First-principles data

1. ordered Hf0.5Ti0.5Si(100) surface (No. 31), t_film = 3.7 Å: optB88-vdW work function φ 4.35 eV
2. gamma′-TaCo3(111) surface, t_film = 6.2 Å: DFT-PBEsol work function φ 5.07 eV
3. ordered GeS0.5Se0.5, Sb substituting for S (site 1 of 2) in a sheet, 25% Sb doping: DFT-PBE work function φ 4.33 eV
4. NbMnP(010) surface (No. 62), t_film = 5.4 Å: DFT (r2SCAN) (remark: doubtful) work function φ 4.32 eV
5. TiMoSe4 (Pmma), sheet, 3 layers: DFT (LDA) work function φ 5.84 eV
6. CrMoCN(11-20) surface (No. 187), t_film = 4.2 Å: DFT-PBEsol (remark: doubtful) work function φ 4.24 eV
7. CoAgAl4(11-20) surface (No. 166), t_film = 4.1 Å: DFT (r2SCAN) work function φ 4.06 eV
8. TiVMnFe(110) surface (No. 99), t_film = 6.1 Å: DFT-PBE (remark: doubtful) work function φ 4.55 eV